Computed values

Formula; Case; Method; Nearest-neighbour distance from adsorbate Mo to surface Mo [Å]; Shortest N-Mo distance (adsorbate N, surface Mo) [Å]; d_max(C-C) within the adsorbate [Å]; Longest Mo–N bond in the adsorbed species [Å]; Longest C–N bond in the adsorbed species [Å]
Mo((CH3)3CN)2(N(CH3)2)2 adsorbed on Mo(110) precovered with 4.6 NH per nm²; 1.75 nm² cell; rev-vdW-DF2; 2.68; 1.98; 1.55; 2.19; 1.49